When Cu2GaS3 (Cc, No. 9) is calculated with r2SCAN, the ΔE_f is -0.58 eV/atom.

We ran r2SCAN+D4 on Ti5Ir (Cmmm, No. 65) and found that its ΔE_f is -0.35 eV/atom.

When Ga8O5(BO4)(BO3)3 (Cm) is calculated with r2SCAN, the ΔE_f is -2.23 eV/atom.

When NiSi2 (Fm-3m) is measured, the formation enthalpy is -94.2 kJ/mol (298 K). When CaF2-type NiSi2 is calculated with r2SCAN, the ΔE_f is -0.34 eV/atom.

We ran vdW-DF3-opt2 on InGeTe (R-3m) and found that its ΔE_f is -0.16 eV/atom.

We ran r2SCAN on ThPtAg (Cmcm) and found that its ΔE_f is -0.82 eV/atom.

We ran r2SCAN+rVV10 on Ag2TeI4 (I4/m, No. 87) and found that its ΔE_f is -0.18 eV/atom.

When δ′-LiAl3 (Pm-3m, No. 221) is calculated with r2SCAN, the ΔE_f is -0.08 eV/atom.

We ran r2SCAN+U on TiVO4 (I41md, No. 109) and found that its ΔE_f is -2.86 eV/atom.

When TaI4 (C2/m, No. 12) is calculated with HSE06+D3, the ΔE_f is -0.49 eV/atom.

When Y3Ag3Al8 (Immm, No. 71) is calculated with r2SCAN, the ΔE_f is -0.41 eV/atom.

When KCu3Te2 (C2/m) is calculated with r2SCAN+rVV10, the ΔE_f is -0.38 eV/atom.